| Formula | Space group | System | Theory | Remark | Isotropic hyperfine constant a(²⁵Mg) [MHz] | Axial component b of the ²⁵Mg hyperfine tensor (A∥ = A_iso + 2b) [MHz] |
|---|---|---|---|---|---|---|
| MgO | - | Mg-site B next to Mg-site Sc, charge -1, spin 1/2, about Cs symmetry, nucleus: Mg with 6 O at 2.05 to 2.12 Å, 3.31 Å from the atom with the most spin | PBEsol on HSE06 geometries | the isotropic part lacks core polarization | -5.21 | -0.26 |
| C | Fd-3m, No. 227 | Mg on a lattice site next to N on a lattice site, charge +1, spin 1, about C3v symmetry, nucleus: Mg with 1 N at 1.80 Å and 11 C at 1.87 to 2.55 Å, part of the defect, 1.87 Å from the atom with the most spin | r2SCAN on HSE06 geometries | the isotropic part lacks core polarization | 9.30 | 3.36 |